With PW91, we obtain for Cu2CdAuCe4 [Pmmm] an average DOS within approximately ±0.2 eV of the Fermi level of 2.190 states/eV per atom.
With LDA+SOC, we obtain for MnBi (manganese bismuthide) [P6$_3$/mmc] an average DOS within approximately ±0.2 eV of the Fermi level of 0.611 states/eV per atom and a maximum local spin moment of 3.314 Bohr magnetons. In experiments on it, the ordered moment is 4 μB (low-temperature phase, NiAs type, for Mn, 10 K, neutron diffraction).
With DFT (LDA), we obtain for MnP-type nickel monosilicide an average DOS within approximately ±0.2 eV of the Fermi level of 0.239 states/eV per atom.
Calculations on MoVS$_4$ [P$\bar{6}$m2] with DFT (LDA) yield an average DOS within approximately ±0.2 eV of the Fermi level of 0.513 states/eV per atom and a maximum local spin moment of 0.000 Bohr magnetons.
Calculations on Be$_2$RuPt [P4/mmm] (pressurized to 2 GPa) with r2SCAN+rVV10 yield an average DOS within approximately ±0.2 eV of the Fermi level of 0.568 states/eV per atom and a Fermi velocity averaged over the Fermi surface of 5.195 10⁵ m/s.
With DFT-PBE, we obtain for ZnTiAg$_2$ [Fm$\bar{3}$m] (keeping the ZnTiPt$_2$ lattice) an average DOS within approximately ±0.2 eV of the Fermi level of 0.465 states/eV per atom and a Fermi velocity averaged over the Fermi surface of 4.265 10⁵ m/s.
Calculations on PtTe$_2$ (platinum ditelluride) [P$\bar{3}$m1] with r2SCAN+rVV10 yield an average DOS within approximately ±0.2 eV of the Fermi level of 0.383 states/eV per atom and a Fermi velocity averaged over the Fermi surface of 5.443 10⁵ m/s.
With DFT (LDA), we obtain for TiTaNbRu3 [Amm2] (-2.4% biaxial strain in the (010) plane) an average DOS within approximately ±0.2 eV of the Fermi level of 0.840 states/eV per atom.